Relaxed structures from a DFT study of interstitial C at the coincidence interface of NiAl(110) with Si-terminated 3C-SiC(111)

They can include metastable forms and reference structures, such as a clean host or a free molecule. Learned potentials proposed many of the starting structures, and made any amorphous part.

A periodic cell (Al60C57Ni60Si56), relaxed in r2SCAN with the first 48 atoms held:
233
Lattice="0 8.0993 0 -14.3177 0 0 -0.8607 0.5559 22.5271" pbc="T T T"
Ni -14.124 4.299 0.047
Ni -2.781 4.528 0.047
Al -9.763 6.338 0.011
Al -7.002 6.496 0.005
Ni -11.021 0.296 0.065
Ni -5.818 0.423 0.099
Ni -11.247 4.211 0.06
Ni -5.642 4.622 0.052
Ni -8.423 0.362 0.175
Si -0.983 2.911 19.941
Si -4.018 3.498 19.939
Si -2.995 0.574 19.981
Si -6.059 1.154 20.046
Si -12.248 2.318 19.992
Si -7.07 4.089 19.998
Si -10.185 4.643 19.998
Si -13.252 5.197 19.985
Si -1.98 5.768 19.963
Si -5.034 6.35 19.972
Si -8.126 6.944 19.963
Si -11.228 7.547 19.997
Si -14.271 8.115 19.969
Si -9.154 1.729 20.083
C -5.705 2.917 20.533
C -12.92 6.954 20.512
C -13.958 1.771 20.632
C -2.678 2.324 20.575
C -11.867 4.051 20.627
C -14.94 4.632 20.563
C -3.672 5.217 20.558
C -6.752 5.821 20.614
C -9.829 6.373 20.64
C -1.64 7.537 20.566
C -7.776 0.564 20.729
C -10.888 1.192 20.685
C -8.787 3.513 20.653
C -4.682 8.102 20.661
Ni -14.864 0.825 22.399
Ni -3.714 1.017 22.411
Al -13.605 2.851 22.443
Al -10.721 2.905 22.385
Al -2.242 3.004 22.447
Ni -9.293 4.966 22.406
Al -13.447 6.874 22.447
Al -7.948 3.015 22.503
Al -5.167 3.062 22.468
Al -2.092 6.977 22.46
Al -5.022 7.127 22.519
Al -1.275 0.419 1.841
Al -12.696 0.378 1.91
Al -4.182 0.469 1.94
Ni -14.179 2.417 1.93
Ni -5.644 2.501 1.937
Ni -2.778 2.471 1.887
Al -1.284 4.476 1.95
Ni -11.238 6.448 1.932
Ni -14.103 6.462 1.861
Ni -2.697 6.515 1.932
Ni -11.271 2.371 1.966
Ni -8.469 2.438 1.962
Al -12.696 4.431 1.97
Al -9.835 4.44 1.986
Al -7.044 4.494 1.995
Al -4.182 4.517 1.989
Ni -8.417 6.512 2.036
Ni -5.602 6.549 2.022
Al -9.841 0.41 2.086
Al -7.031 0.464 2.106
Ni -14.171 0.519 3.902
Ni -2.706 0.501 3.901
Al -1.303 2.518 3.938
Al -1.258 6.585 3.945
Ni -11.31 0.51 4.007
Ni -5.562 0.478 4.031
Al -12.724 2.515 3.961
Al -9.852 2.528 4.028
Al -7.005 2.536 4.046
Al -4.171 2.527 3.985
Ni -14.159 4.536 3.951
Ni -11.291 4.538 3.984
Ni -2.715 4.55 3.968
Ni -8.436 4.566 4.012
Ni -5.584 4.574 4.002
Al -12.728 6.571 3.964
Al -9.881 6.563 4.038
Al -4.118 6.588 3.99
Ni -8.433 0.498 4.095
Al -7.008 6.578 4.059
Ni -14.16 2.611 5.946
Al -12.762 0.572 5.974
Al -9.881 0.572 6.038
Al -4.111 0.582 6.003
Al -1.287 0.575 5.954
Ni -11.303 2.59 6.019
Ni -2.719 2.617 5.982
Al -12.73 4.633 5.988
Al -9.878 4.613 6.037
Al -7.015 4.609 6.041
Al -4.13 4.623 5.997
Al -1.273 4.635 5.957
Ni -14.172 6.651 6.005
Ni -11.333 6.67 6.043
Ni -5.536 6.652 6.033
Ni -2.687 6.651 6.023
Al -6.965 0.578 6.066
Ni -8.43 2.572 6.095
Ni -5.555 2.607 6.111
Ni -8.45 6.655 6.06
Al -1.246 2.664 7.916
Ni -11.329 0.645 7.988
Ni -8.425 0.585 8.028
Ni -14.172 0.677 7.968
Ni -2.71 0.664 8.037
Al -12.748 2.674 7.996
Ni -14.192 4.695 7.98
Ni -5.548 4.713 7.986
Ni -2.68 4.682 7.984
Al -6.974 6.692 8.042
Ni -5.489 0.597 8.086
Al -9.886 2.647 8.097
Al -4.128 2.686 8.136
Ni -11.34 4.68 8.058
Ni -8.453 4.675 8.074
Al -12.774 6.723 8.07
Al -9.907 6.692 8.06
Al -4.07 6.712 8.057
Al -1.264 6.747 8.069
Al -7.002 2.636 8.15
Al -9.907 0.618 10.041
Al -12.742 0.682 10
Al -1.224 0.68 10.006
Ni -14.207 2.753 9.976
Ni -2.335 2.802 9.996
Al -9.925 4.723 10.049
Al -4.122 4.745 9.995
Al -12.755 4.765 10.013
Al -7.043 4.762 10.027
Al -1.203 4.855 10.02
Ni -8.432 6.731 10.019
Ni -5.461 6.686 10.039
Al -7.044 0.526 10.067
Al -4.096 0.831 10.126
Ni -11.458 2.654 10.068
Ni -11.329 6.836 10.091
Ni -8.564 2.558 10.196
Ni -2.656 6.789 10.236
Ni -14.143 6.876 10.254
Ni -6.047 2.602 10.46
C -4.133 2.883 10.706
Si -12.21 2.255 12.343
Si -0.997 2.795 12.319
Si -5.135 6.281 12.338
Si -9.156 1.679 12.421
Si -2.071 5.735 12.404
Si -8.192 6.841 12.354
Si -11.221 7.401 12.389
Si -14.278 7.952 12.419
Si -3.026 0.436 12.478
Si -6.129 1.084 12.498
Si -4.058 3.284 12.513
Si -7.132 3.918 12.484
Si -10.202 4.558 12.494
Si -13.29 5.168 12.454
C -10.868 1.076 13.031
C -13.931 1.644 12.984
C -0.682 4.552 13.01
C -3.758 5.095 13.013
C -6.81 5.701 13.044
C -7.823 0.487 13.07
C -2.659 2.193 13.094
C -8.836 3.394 13.119
C -11.916 3.984 13.069
C -9.856 6.298 13.107
C -12.905 6.871 13.119
C -1.658 7.427 13.113
C -4.754 8.008 13.068
C -5.77 2.799 13.163
Si -10.871 1.098 14.94
Si -13.938 1.67 14.912
Si -0.66 4.567 14.923
Si -3.732 5.139 14.928
Si -6.794 5.726 14.946
Si -7.814 0.515 14.969
Si -2.675 2.237 14.968
Si -5.773 2.826 15.028
Si -8.832 3.41 15.004
Si -11.904 3.994 14.964
Si -9.85 6.314 14.977
Si -12.909 6.884 14.982
Si -1.661 7.451 14.98
Si -4.744 8.034 14.963
C -13.608 3.415 15.549
C -2.353 4 15.548
C -12.569 0.538 15.573
C -1.311 1.099 15.575
C -4.391 1.674 15.594
C -7.473 2.253 15.631
C -10.536 2.838 15.6
C -5.425 4.587 15.583
C -8.484 5.162 15.598
C -11.544 5.735 15.601
C -14.612 6.302 15.58
C -3.375 6.882 15.565
C -6.444 7.469 15.581
C -9.509 8.061 15.599
Si -13.601 3.445 17.448
Si -2.344 4.03 17.437
Si -12.574 0.556 17.466
Si -1.319 1.128 17.456
Si -4.39 1.701 17.482
Si -7.46 2.28 17.522
Si -10.527 2.861 17.5
Si -5.41 4.608 17.469
Si -8.475 5.177 17.481
Si -11.545 5.753 17.484
Si -14.608 6.33 17.467
Si -3.363 6.912 17.459
Si -6.431 7.497 17.473
Si -9.505 8.085 17.488
C -3.02 0.558 18.085
C -6.092 1.125 18.131
C -12.236 2.297 18.103
C -0.982 2.877 18.058
C -4.036 3.458 18.053
C -7.109 4.039 18.104
C -10.171 4.609 18.11
C -13.24 5.176 18.081
C -1.993 5.77 18.064
C -5.064 6.357 18.085
C -8.134 6.933 18.094
C -11.196 7.51 18.105
C -14.272 8.092 18.077
C -9.161 1.716 18.166

A slab (Al60C57Ni60Si56, net moment 1.9 μB), relaxed in r2SCAN with the first 48 atoms held:
233
Lattice="0 8.0993 0 -14.3177 0 0 0 0 33.24" pbc="T T F"
Si -14.271 0.016 14.029
Si -2.995 0.574 14.04
Si -0.983 2.911 14
Si -4.018 3.498 13.998
Si -13.252 5.197 14.044
Si -1.98 5.768 14.022
Si -5.034 6.35 14.031
Si -8.126 6.944 14.022
Si -6.059 1.154 14.105
Si -9.154 1.729 14.142
Si -12.248 2.318 14.051
Si -7.07 4.089 14.058
Si -10.185 4.643 14.057
Si -11.228 7.547 14.056
C -2.678 2.324 14.635
C -5.705 2.917 14.592
C -0.622 4.632 14.622
C -3.672 5.217 14.618
C -12.92 6.954 14.571
C -1.64 7.537 14.625
C -4.682 0.003 14.721
C -10.888 1.192 14.744
C -13.958 1.771 14.692
C -8.787 3.513 14.713
C -11.867 4.051 14.686
C -6.752 5.821 14.674
C -9.829 6.373 14.699
C -7.776 0.564 14.789
Al -10.721 2.905 16.445
Ni -0.546 0.825 16.458
Ni -3.714 1.017 16.47
Al -13.605 2.851 16.503
Al -2.242 3.004 16.506
Al -5.167 3.062 16.527
Ni -9.293 4.966 16.465
Al -13.447 6.874 16.506
Al -2.092 6.977 16.52
Al -7.948 3.015 16.563
Ni -12.108 4.766 16.646
Ni -0.666 4.854 16.634
Ni -3.642 5.084 16.633
Ni -6.503 5.178 16.638
Al -10.624 6.894 16.598
Al -7.863 7.052 16.592
Al -5.022 7.127 16.579
Ni -11.882 0.852 16.651
Ni -6.678 0.978 16.685
Ni -9.283 0.918 16.761
Si -3.042 0.544 6.502
Si -6.114 1.131 6.514
Si -9.178 1.706 6.527
Si -12.237 2.282 6.518
Si -0.994 2.859 6.505
Si -4.072 3.437 6.508
Si -7.138 4.016 6.524
Si -10.189 4.599 6.529
Si -13.256 5.172 6.512
Si -2.015 5.748 6.5
Si -5.09 6.333 6.505
Si -8.151 6.918 6.52
Si -11.214 7.49 6.52
Si -14.284 8.065 6.506
C -7.808 0.56 7.126
C -10.874 1.133 7.127
C -13.941 1.711 7.104
C -2.697 2.289 7.098
C -5.767 2.871 7.121
C -8.83 3.446 7.137
C -11.889 4.025 7.122
C -0.642 4.603 7.099
C -3.718 5.184 7.096
C -6.787 5.762 7.113
C -9.846 6.344 7.125
C -12.914 6.918 7.111
C -1.67 7.493 7.096
C -4.743 8.077 7.102
Si -7.803 0.567 9.029
Si -10.869 1.142 9.028
Si -13.94 1.717 9.008
Si -2.695 2.296 9.002
Si -5.763 2.876 9.024
Si -8.825 3.453 9.039
Si -11.887 4.032 9.026
Si -0.64 4.612 9.001
Si -3.713 5.192 9.001
Si -6.781 5.771 9.016
Si -9.844 6.352 9.028
Si -12.912 6.925 9.014
Si -1.666 7.501 9.001
Si -4.737 8.083 9.007
C -12.57 0.569 9.635
C -1.327 1.146 9.613
C -4.396 1.723 9.628
C -13.591 3.458 9.622
C -2.342 4.042 9.605
C -5.413 4.623 9.626
C -8.479 5.201 9.643
C -11.542 5.778 9.639
C -0.294 6.355 9.62
C -3.368 6.934 9.616
C -6.436 7.513 9.634
C -7.46 2.304 9.662
C -10.523 2.88 9.66
C -9.501 8.096 9.651
Si -9.499 0.006 11.548
Si -12.574 0.575 11.53
Si -1.327 1.154 11.507
Si -4.392 1.73 11.529
Si -13.593 3.47 11.516
Si -2.34 4.053 11.497
Si -5.405 4.628 11.521
Si -8.472 5.2 11.537
Si -11.544 5.78 11.538
Si -0.29 6.361 11.52
Si -3.358 6.941 11.515
Si -6.424 7.523 11.53
Si -7.451 2.308 11.568
Si -10.519 2.886 11.562
C -14.276 0.018 12.13
C -3.024 0.584 12.138
C -0.978 2.897 12.112
C -4.033 3.478 12.106
C -13.239 5.202 12.133
C -1.99 5.793 12.117
C -5.059 6.376 12.136
C -8.129 6.953 12.148
C -6.089 1.149 12.181
C -9.153 1.736 12.216
C -12.23 2.316 12.159
C -7.105 4.06 12.155
C -10.169 4.632 12.163
C -11.192 7.53 12.161
Al -2.135 0.928 18.43
Al -13.549 0.881 18.502
Al -5.045 0.973 18.532
Ni -0.719 2.915 18.51
Ni -6.511 3.007 18.517
Ni -3.637 2.977 18.47
Al -2.139 4.975 18.544
Ni -12.102 6.944 18.521
Ni -3.557 7.026 18.524
Ni -0.644 6.975 18.45
Ni -12.133 2.878 18.552
Ni -9.335 2.941 18.55
Al -13.563 4.927 18.569
Al -10.703 4.941 18.576
Al -7.909 4.998 18.582
Al -5.04 5.019 18.577
Ni -9.283 7.007 18.624
Ni -6.464 7.058 18.617
Al -10.707 0.896 18.682
Al -7.902 0.95 18.7
Ni -3.559 0.92 20.488
Ni -0.704 0.933 20.486
Al -2.147 2.942 20.531
Al -2.118 7.008 20.532
Ni -12.173 0.942 20.62
Ni -6.434 0.908 20.622
Al -13.603 2.939 20.564
Al -10.737 2.949 20.615
Al -7.877 2.959 20.607
Al -5.018 2.951 20.555
Ni -12.162 4.959 20.592
Ni -9.316 4.971 20.602
Ni -6.449 4.988 20.584
Ni -3.564 4.972 20.565
Ni -0.7 4.973 20.57
Al -13.577 6.999 20.571
Al -10.745 6.989 20.647
Al -4.988 7.008 20.581
Ni -9.318 0.924 20.709
Al -7.886 6.997 20.66
Al -2.135 0.925 22.539
Al -13.614 0.923 22.598
Al -4.976 0.926 22.578
Ni -9.308 2.94 22.627
Ni -6.426 2.94 22.608
Ni -12.183 2.952 22.617
Ni -3.56 2.956 22.576
Ni -0.711 2.956 22.601
Al -13.593 4.981 22.61
Al -7.878 4.973 22.627
Al -4.999 4.97 22.584
Al -2.135 4.975 22.576
Ni -6.409 6.996 22.634
Ni -3.556 6.991 22.597
Ni -0.722 6.995 22.585
Al -10.759 0.922 22.681
Al -7.86 0.922 22.656
Al -10.741 4.98 22.652
Ni -12.17 7.009 22.689
Ni -9.327 7.011 22.718
Ni -6.398 0.933 24.616
Ni -3.555 0.926 24.579
Ni -0.736 0.938 24.589
Al -13.617 2.949 24.64
Al -10.742 2.951 24.644
Al -7.851 2.952 24.644
Al -4.981 2.952 24.597
Al -2.155 2.951 24.595
Ni -6.411 4.97 24.603
Ni -3.563 4.978 24.595
Ni -0.729 4.959 24.605
Al -13.656 6.998 24.615
Al -7.816 6.998 24.634
Al -4.978 7 24.619
Al -2.146 6.999 24.605
Ni -12.197 0.925 24.68
Ni -9.296 0.925 24.689
Ni -12.183 4.969 24.671
Ni -9.298 4.975 24.668
Al -10.746 6.998 24.775
Ni -6.348 2.953 26.535
Ni -3.569 2.954 26.526
Ni -0.795 2.951 26.539
Ni -3.562 7 26.541
Ni -12.174 2.947 26.561
Ni -9.302 2.949 26.556
Ni -6.37 7.006 26.56
Ni -0.772 6.999 26.552
Al -4.962 0.926 26.738
Al -2.17 0.925 26.737
Al -13.692 4.912 26.75
Al -7.773 4.914 26.747
Al -4.972 4.979 26.735
Al -2.17 4.978 26.738
Ni -12.497 7.001 26.68
Ni -8.976 7.005 26.691
Al -10.742 0.935 26.8
Al -13.701 0.988 26.754
Al -7.768 0.992 26.753
Al -10.736 4.964 26.793
C -10.738 6.999 27.092

A slab (Al60C57Ni60Si56, net moment 13.5 μB), relaxed in r2SCAN with the first 48 atoms held:
233
Lattice="0 8.0993 0 -14.3177 0 0 0 0 33.24" pbc="T T F"
Si -14.271 0.016 14.029
Si -2.995 0.574 14.04
Si -0.983 2.911 14
Si -4.018 3.498 13.998
Si -13.252 5.197 14.044
Si -1.98 5.768 14.022
Si -5.034 6.35 14.031
Si -8.126 6.944 14.022
Si -6.059 1.154 14.105
Si -9.154 1.729 14.142
Si -12.248 2.318 14.051
Si -7.07 4.089 14.058
Si -10.185 4.643 14.057
Si -11.228 7.547 14.056
C -2.678 2.324 14.635
C -5.705 2.917 14.592
C -0.622 4.632 14.622
C -3.672 5.217 14.618
C -12.92 6.954 14.571
C -1.64 7.537 14.625
C -4.682 0.003 14.721
C -10.888 1.192 14.744
C -13.958 1.771 14.692
C -8.787 3.513 14.713
C -11.867 4.051 14.686
C -6.752 5.821 14.674
C -9.829 6.373 14.699
C -7.776 0.564 14.789
Al -10.721 2.905 16.445
Ni -0.546 0.825 16.458
Ni -3.714 1.017 16.47
Al -13.605 2.851 16.503
Al -2.242 3.004 16.506
Al -5.167 3.062 16.527
Ni -9.293 4.966 16.465
Al -13.447 6.874 16.506
Al -2.092 6.977 16.52
Al -7.948 3.015 16.563
Ni -12.108 4.766 16.646
Ni -0.666 4.854 16.634
Ni -3.642 5.084 16.633
Ni -6.503 5.178 16.638
Al -10.624 6.894 16.598
Al -7.863 7.052 16.592
Al -5.022 7.127 16.579
Ni -11.882 0.852 16.651
Ni -6.678 0.978 16.685
Ni -9.283 0.918 16.761
Si -3.042 0.544 6.5
Si -6.114 1.128 6.512
Si -9.175 1.709 6.521
Si -12.237 2.284 6.515
Si -0.993 2.858 6.503
Si -4.07 3.438 6.506
Si -7.136 4.019 6.519
Si -10.193 4.599 6.524
Si -13.256 5.174 6.51
Si -2.016 5.751 6.498
Si -5.09 6.333 6.503
Si -8.154 6.916 6.517
Si -11.215 7.493 6.516
Si -14.284 8.065 6.504
C -7.809 0.558 7.125
C -10.873 1.136 7.125
C -13.941 1.709 7.106
C -2.697 2.289 7.099
C -5.767 2.87 7.12
C -8.83 3.448 7.134
C -11.892 4.026 7.123
C -0.644 4.603 7.098
C -3.719 5.183 7.098
C -6.787 5.764 7.114
C -9.85 6.344 7.125
C -12.915 6.918 7.112
C -1.67 7.495 7.097
C -4.742 8.076 7.104
Si -7.803 0.566 9.028
Si -10.869 1.142 9.027
Si -13.94 1.716 9.009
Si -2.695 2.296 9.003
Si -5.763 2.875 9.024
Si -8.824 3.454 9.037
Si -11.888 4.032 9.027
Si -0.64 4.611 9.002
Si -3.714 5.191 9.002
Si -6.781 5.772 9.017
Si -9.845 6.351 9.027
Si -12.912 6.924 9.015
Si -1.667 7.501 9.002
Si -4.737 8.082 9.008
C -12.569 0.569 9.634
C -1.327 1.146 9.613
C -4.396 1.723 9.628
C -13.592 3.458 9.622
C -2.342 4.041 9.605
C -5.414 4.623 9.625
C -8.479 5.202 9.642
C -11.542 5.778 9.64
C -0.294 6.355 9.62
C -3.367 6.933 9.616
C -6.436 7.513 9.634
C -9.501 8.096 9.649
C -7.46 2.304 9.659
C -10.522 2.881 9.658
Si -9.499 0.006 11.547
Si -12.573 0.575 11.53
Si -1.327 1.154 11.508
Si -4.392 1.73 11.529
Si -13.593 3.47 11.517
Si -2.339 4.053 11.498
Si -5.406 4.628 11.521
Si -8.472 5.2 11.536
Si -11.544 5.78 11.538
Si -0.29 6.361 11.52
Si -3.358 6.941 11.515
Si -6.425 7.523 11.53
Si -7.451 2.308 11.567
Si -10.519 2.886 11.561
C -14.276 0.018 12.13
C -3.024 0.584 12.137
C -0.978 2.897 12.111
C -4.033 3.478 12.106
C -13.239 5.202 12.132
C -1.99 5.793 12.116
C -5.059 6.376 12.135
C -8.129 6.953 12.147
C -6.089 1.149 12.18
C -9.153 1.736 12.214
C -12.23 2.316 12.158
C -7.105 4.06 12.154
C -10.169 4.632 12.162
C -11.192 7.531 12.16
Al -2.135 0.927 18.43
Al -13.549 0.88 18.502
Al -5.045 0.973 18.532
Ni -0.72 2.915 18.51
Ni -6.511 3.006 18.517
Ni -3.637 2.977 18.469
Al -2.139 4.974 18.544
Ni -12.102 6.943 18.521
Ni -3.557 7.025 18.524
Ni -0.644 6.974 18.45
Ni -12.133 2.878 18.552
Ni -9.335 2.94 18.55
Al -13.563 4.926 18.569
Al -10.703 4.94 18.576
Al -7.909 4.997 18.582
Al -5.04 5.018 18.577
Ni -9.283 7.006 18.624
Ni -6.464 7.057 18.617
Al -10.707 0.895 18.682
Al -7.902 0.949 18.7
Ni -3.559 0.919 20.488
Ni -0.704 0.932 20.486
Al -2.147 2.94 20.531
Al -2.118 7.006 20.532
Ni -12.173 0.94 20.62
Ni -6.433 0.906 20.622
Al -13.603 2.938 20.563
Al -10.736 2.948 20.615
Al -5.018 2.95 20.555
Al -7.877 2.957 20.607
Ni -12.162 4.957 20.593
Ni -9.316 4.969 20.602
Ni -6.448 4.986 20.584
Ni -3.564 4.97 20.565
Ni -0.7 4.971 20.57
Al -13.577 6.997 20.572
Al -10.745 6.987 20.647
Al -4.988 7.006 20.582
Ni -9.318 0.922 20.709
Al -7.886 6.995 20.66
Al -2.135 0.923 22.539
Al -13.614 0.92 22.598
Al -4.976 0.923 22.578
Ni -12.183 2.95 22.617
Ni -9.308 2.937 22.627
Ni -6.426 2.937 22.608
Ni -3.56 2.953 22.576
Ni -0.711 2.953 22.601
Al -13.593 4.979 22.61
Al -7.878 4.97 22.627
Al -4.999 4.967 22.584
Al -2.135 4.972 22.576
Ni -6.409 6.993 22.634
Ni -3.556 6.989 22.597
Ni -0.722 6.993 22.585
Al -10.759 0.92 22.681
Al -7.86 0.919 22.656
Al -10.741 4.978 22.653
Ni -12.17 7.006 22.69
Ni -9.327 7.008 22.718
Ni -6.398 0.93 24.616
Ni -3.555 0.923 24.579
Ni -0.736 0.935 24.589
Al -13.617 2.946 24.64
Al -10.742 2.948 24.644
Al -7.85 2.949 24.644
Al -4.98 2.949 24.597
Al -2.155 2.948 24.595
Ni -6.411 4.967 24.603
Ni -3.563 4.975 24.595
Ni -0.729 4.956 24.605
Al -13.656 6.995 24.615
Al -7.817 6.995 24.634
Al -4.978 6.997 24.62
Al -2.146 6.996 24.606
Ni -12.197 0.922 24.68
Ni -9.296 0.922 24.689
Ni -12.183 4.966 24.671
Ni -9.298 4.971 24.668
Al -10.746 6.995 24.775
Ni -6.348 2.949 26.535
Ni -0.795 2.948 26.539
Ni -3.569 2.95 26.526
Ni -3.562 6.997 26.541
Ni -12.174 2.944 26.561
Ni -9.302 2.946 26.556
Ni -6.371 7.002 26.561
Ni -0.772 6.995 26.552
Al -4.962 0.923 26.738
Al -2.17 0.921 26.738
Al -7.773 4.91 26.748
Al -4.972 4.976 26.735
Al -2.17 4.974 26.738
Ni -12.497 6.998 26.681
Ni -8.976 7.001 26.692
Al -10.742 0.932 26.799
Al -13.701 0.985 26.754
Al -7.768 0.988 26.754
Al -13.692 4.908 26.75
Al -10.736 4.961 26.793
C -10.738 6.996 27.092
